DFT results

According to LDA, a 2D sheet of GeSSe (parallel-stacked bilayer, S on top of Se) has a bilayer binding energy of 0.090 J/m2.
At the PET-MAD-S 1.6 (machine-learned potential) level, Ga3AlSb2As2 in Pmm2 (superlattice with 2/2 periodicity) shows an isotropic shear modulus μ (Hill approximation) of 35.06 GPa, an E_VRH of 87.33 GPa, a polycrystalline Poisson's ratio ν (Hill average) of 0.245, an empirical Vickers hardness estimate of 5.294 GPa, an isotropic aggregate V_P of 4.534 km s⁻¹ and a transverse wave speed c_T in a polycrystalline solid of 2.633 km s⁻¹.
At the r2SCAN+rVV10 level, YIrMg in Imma (remark: doubtful: it includes the strain energy of another functional's geometry) shows a formation energy per atom of -0.54 eV/atom.
At the RPBE+D3 level, a sheet of Bi2Te3 (two layers, turned 180°, Te over Te) shows an ionization potential of 4.33 eV.
According to PBE, ordered In0.5Ga0.5Sb in P-4m2 (superlattice with 3/3 periodicity) has a compression modulus of 40 GPa.
At the revPBE+D3 level, Na6BiP in P-6m2 (superlattice with 3/3 periodicity) (remark: doubtful: it includes the strain energy of another functional's geometry) shows a formation energy per atom of -0.34 eV/atom.
According to PBE+D3(BJ), GaAlAsSb in R3m (remark: doubtful: it includes the strain energy of another functional's geometry) has a formation energy per atom of -0.21 eV/atom.
At the PBE level, ordered Mo0.5W0.5N in P-6m2 (superlattice with 4/4 periodicity) shows a density of 12.61 g/cm3, a mean distance to the closest neighbouring atom of 2.176 Å, a cell parameter a of 2.856 Å, a unit-cell edge length c of 22.96 Å, an average bond length from Mo to its 6 closest atoms of 2.183 Å and an average bond length from W to its 6 closest atoms of 2.188 Å.
According to r2SCAN+rVV10, a 2D sheet of PtSe2 (bilayer, 0° twist, Se over deeper-lying Se) has a calculated minimum vertical band gap of 0.967 eV.
At the HSE06 level, Mg2Zn2SSeTe2 in P4mm (superlattice with 1/1 periodicity) shows a calculated electronic band gap of 0.00 eV.
According to LDA, ZrSnSe2S2 in Cm (superlattice with 1/1 periodicity) (remark: doubtful: it includes the strain energy of another functional's geometry) has a formation energy per atom of -0.90 eV/atom.
According to rSCAN, MoWGe2Si2 in Cmmm (superlattice with 1/1 periodicity) (remark: doubtful: it includes the strain energy of another functional's geometry) has a formation energy per atom of -0.17 eV/atom.
At the PBE level, CsRbCa2Y2Te6 in Amm2 (1 + 1 superlattice) shows a V/N of 41.3 Å^3/atom.
At the PBEsol level, ZrC in P63/mmc shows a density of states within about 0.4 eV of the Fermi energy of 0.167 states/eV per atom.
According to PBE, NaBiTeSe in P3m1 (1 + 1 superlattice) has a hole effective mass m_h* harmonically averaged over directions of 0.308 m₀ and a Γ-point frequency of the computational cell's topmost phonon branch of 194.8 1/cm.
At the WC level, ScVSiGe in P2_1 (superlattice with 2/2 periodicity) shows a V/N of 15.8 Å^3/atom.
According to SCAN, Cs2TlInCl6 in Fm-3m (superlattice with 1/1 periodicity) has an electron effective mass m* of 0.38 m₀.
According to PBE+D3(BJ), a 2D sheet of ZrS2 has a formation energy per atom of -1.59 eV/atom.
At the GLLB-SC level, ordered Al0.5Ga0.5P in P-4m2 (superlattice with 1/1 periodicity) shows a hole effective mass m_h* harmonically averaged over directions of 0.314 m₀.
According to LDA, a 2D sheet of PbTl2GeTe2 has a density of states within about 0.2 eV of the Fermi energy of 0.066 states/eV per atom.
According to PBEsol, AgYF4 in R-3m has a calculated electronic band gap of 2.15 eV.
According to PBE, NbVO4 in Pmn21 (2 + 2 superlattice) has a density of states within about 0.4 eV of the Fermi energy of 0.451 states/eV per atom, an electron spin polarization in an energy window around E_F of 65.23 % and a max. atomic spin moment m_s of 1.410 μB.
According to PBE+D3(BJ), Li2CuHgSb2 in P3m1 (superlattice with 1/1 periodicity) has a V/N of 20.4 Å^3/atom.
According to WC, ZrMoN2 in P-6m2 has a density of states within about 0.4 eV of the Fermi energy of 0.293 states/eV per atom.
At the PBEsol level, ordered PdSi0.5Ge0.5 in Pmc2_1 (superlattice with 1/1 periodicity) shows a density of states within about 0.4 eV of the Fermi energy of 0.262 states/eV per atom.
According to MEAM (force field), MnFeNi in I4mm has an elastic stiffness constant C44 of 69.46 GPa, a Γ-point frequency of the computational cell's topmost phonon branch of 244.8 1/cm, a polycrystalline Poisson's ratio ν (Hill average) of 0.350, an isotropic aggregate V_P of 5.410 km s⁻¹, a transverse wave speed c_T in a polycrystalline solid of 2.602 km s⁻¹ and a Debye temperature from elastic wave velocities of 382.8 K.
According to LDA, a 2D sheet of SrPbPI (remark: doubtful) has an ionization potential of 6.25 eV.
According to PET-OMat-S (machine-learned potential), Th2Sn3Bi3 in R-3m (superlattice with 2/2 periodicity) has a formation energy per atom of -0.37 eV/atom.
At the HSE06@PBE level, a 2D sheet of Bi2S3 (bilayer, 180° twist, S on top of Bi) shows an EA of 5.09 eV.
At the MACE-MPA-0 (machine-learned potential) level, HfNbO4 in P2_1 shows a Debye temperature from elastic wave velocities of 425.6 K.
At the AM05 level, AgAuPdSn in Pmn2_1 shows a formation energy per atom of -0.23 eV/atom.
At the PBE+D3(BJ) level, KTlOSe in Pmm2 shows a density of states within about 0.4 eV of the Fermi energy of 0.252 states/eV per atom.